DFT results

We ran r2SCAN+rVV10 on a surface Al atom (bonded to 6 Al, and to F of the adsorbate; 0.4 Å above the adsorbate-free surface's top heavy atom; one of 2 alike) beside reacted F2 (split into 2 × F (on Al)) on pristine aluminum (111) substrate (adsorbate coverage of 0.91 per nm²) (remark: other products may be lower) and found that its shortest bond length Al-Al is 2.85 Å, its longest bond length Al-Al is 2.87 Å and its bond length Al-F (to the adsorbate) is 1.68 Å.